Computed values

r²SCAN run on Ga2V3N (P4_132, #213) finished: one-dimensional rms displacement of V atoms at 0 K = 0.039 Å, one-dimensional rms displacement of Ga atoms at 0 K = 0.037 Å, one-dimensional rms displacement of N atoms at 0 K = 0.051 Å
r²SCAN run on SrNi12B6 (R-3m) finished: u_rms,∥c(Sr, 298 K) = 0.075 Å, u_rms,⊥c(Sr, 298 K) = 0.078 Å, u_rms,∥c(Ni, 298 K) = 0.062 Å, u_rms,⊥c(Ni, 298 K) = 0.065 Å, u_rms,∥c(B, 298 K) = 0.079 Å, u_rms,⊥c(B, 298 K) = 0.075 Å
HSE06 + spin-orbit coupling run on OsSc3C4 (C2/m, #12) finished: intrinsic carrier concentration at 300 K = 1e+21 per cm³, intrinsic carrier concentration at 600 K = 1.1e+21 per cm³, intrinsic carrier concentration at 900 K = 1.1e+21 per cm³
r²SCAN run on β-SiB3 finished: one-dimensional rms displacement of Si atoms at 298 K = 0.064 Å, one-dimensional rms displacement of B atoms at 298 K = 0.061 Å
r²SCAN run on WGd2O6 (P2/c, #13), at 600 K finished: phononic part of the thermal conductivity for heat flow along the crystallographic a axis = 2.2 W m-1 K-1, κ_L,b = 2.8 W m-1 K-1, c-axis lattice thermal conductivity = 2.3 W m-1 K-1
r²SCAN+rVV10 run on RbAu3S2 (P-3m1) finished: one-dimensional rms displacement of Rb atoms at 298 K = 0.198 Å, one-dimensional rms displacement of Au atoms at 298 K = 0.170 Å, one-dimensional rms displacement of S atoms at 298 K = 0.173 Å
r²SCAN run on SrRb2P2O7 (C2/c, #15) finished: pressure shift rate of the highest-frequency vibrational mode = 8.8 cm-1/GPa, Gruneisen parameter of the highest phonon mode = 0.35, lowest mode gamma of vibrations at 50 cm-1 or higher = -0.03, K_0 = 46 GPa
HSE06 + spin-orbit coupling run on MgRb3H5 (I4/mcm, #140), holes finished: absolute Seebeck coefficient S(T = 900 K) at doping level N = 1e+18 cm⁻³ = 673 μV K⁻¹, absolute Seebeck coefficient S(T = 900 K) at doping level N = 1e+19 cm⁻³ = 475 μV K⁻¹, absolute Seebeck coefficient S(T = 900 K) at doping level N = 1e+20 cm⁻³ = 280 μV K⁻¹, absolute Seebeck coefficient S(T = 900 K) at doping level N = 1e+21 cm⁻³ = 106 μV K⁻¹